First-principles data

crystal, symmetry, case, theory, remark, isotropic ⁶⁹Ga hyperfine coupling a [MHz], axial ⁶⁹Ga hyperfine coupling b (A∥ = a + 2b) [MHz]
wurtzite GaN, P63mc, "Al on Ga's site next to interstitial N, charge +2, spin 1/2, about C1 symmetry, nucleus: Ga with 4 N at 1.88 to 2.12 Å, 2.62 Å from the atom with the most spin", DD-PBE0 on HSE06 geometries, the isotropic part lacks core polarization, 39.2, 12.8